First-principles data

[r²SCAN with semicore states] amorphous InGaZnO₄, O atom (bonded to 1 In and 3 Zn at 1.85 to 2.24 Å), quenched sample no. 4, free of defects (remark: such values missed their lab check; a learned potential made the glass): C_Q(¹⁷O) = 3.17 MHz